formula; space group; theory; remark; E_mix (ref. BaIrO3 and SrIrO3, both P63mc) [meV atom⁻¹]
BaSrIr2O6; P3m1; rSCAN; doubtful: it includes the strain energy of another functional's geometry; 6.895